B1 YN, (110) facet, 10.4 Å slab
functional: GGA-PBE
surface energy: 2.09 J/m²

alpha-quartz SiO₂, (0001) facet, 5.5 Å slab
functional: BKS (force field)
surface energy: 3.59 J/m²
observed: SiO2 (quartz, P3121): mean surface energy 0.78 J/m² (powder)